formula	symmetry	system	method	remark	result
VCrFe10Pd4	Cmmm	-	DFT-PBEsol	doubtful	formation energy referenced to the I4/mmm phases of CrFe5Pd2 and VFe5Pd2 8.040 meV per atom; polycrystalline Poisson's ratio ν (Hill average) 0.334; aggregate compressional wave velocity VP 5.650 km s⁻¹; polycrystalline shear wave velocity 2.823 km s⁻¹; θD from the mean sound velocity 410.4 K
SrCaNiZn	R3m	neutral Zn vacancy, 28-atom cell, from the pure elements	DFT-HSE06	doubtful: it includes the strain energy of another functional's geometry	defect formation enthalpy ΔHf 1.07 eV
CsAgZrF6	P312	neutral F vacancy defect (VF), 54-site supercell	DFT-PBEsol	-	total magnetic moment per cell 1 Bohr magnetons; maximum atom-resolved spin moment 0.161 Bohr magnetons
HgGa4Sb4Te(11-20)	R3m	4.4 Å thick layer	DFT-HSE06	-	IP 5.30 eV
NbMoSi(10-10)	P-62m	6.0 Å thick layer	r2SCAN+SOC	-	work function Φ 4.42 eV
ZrMo2Se4Te2	Cm	atomically thin sheet, 2-layer-thick film	HSE06+D3(BJ)	-	mean density of states in a window of roughly ±0.2 eV centred on EF 0.247 states/eV per atom
ScAgGa	P-6m2	-	optB88-vdW	doubtful: it includes the strain energy of another functional's geometry	heat of formation -0.43 eV per atom
Nb5IrRh4	P4/mmm	-	SevenNet-0 (machine-learned potential)	-	Voigt–Reuss–Hill shear modulus 43.31 GPa; Hill Young's modulus EH 122.2 GPa; C11 257.5 GPa; C12 191.9 GPa; C13 214.4 GPa; C33 329.6 GPa
MgZn3SeSTe2	C2	-	DFT-PBEsol	-	conduction-band effective mass 0.12 m_0
FePO4	C2221	Mn substituting for Fe, 1 in 4	DFT (LDA)	not the ground state	total magnetic moment per cell 19 Bohr magnetons; maximum atom-resolved spin moment 4.076 Bohr magnetons
Bi5S8	F-43m	neutral Bi self-interstitial (Bi_i), 26-site supercell	HSE12	-	mean density of states in a window of roughly ±0.4 eV centred on EF 0.075 states/eV per atom
Hf4ZrSe6Te4	P3m1	Sb substitutional on Te (SbTe) (site 2 of 4), 1 out of 12	r2SCAN+D3(BJ)	-	substitution energy E_sub 1.64 eV
Ir2Rh3	P-1	-	DFT-PBEsol	doubtful: it relaxed to a cell whose proportions differ from the given one's by over 8%	mean density of states in a window of roughly ±0.4 eV centred on EF 1.133 states/eV per atom
Pb2HgO2Cl2(1 1 0)	C2/m	3.7 Å thick layer	HSE03	-	conduction band minimum below the vacuum level 2.25 eV
Z phase (NbCrN)	-	(1 0 1) facet, 8.3 Å thick layer	HISS	doubtful: it includes the strain energy of another functional's geometry	γ_surf 4.02 J/m²
CoNi3Cu2Al6	P4mm	Hg substitutional on Al (HgAl) (site 2 of 6), Hg doping level: 16.7%	DFT-r2SCAN	-	mean density of states in a window of roughly ±0.4 eV centred on EF 0.337 states/eV per atom; spin polarization near the Fermi level 4.57 %; total magnetic moment per cell 0.593 Bohr magnetons; maximum atom-resolved spin moment 0.690 Bohr magnetons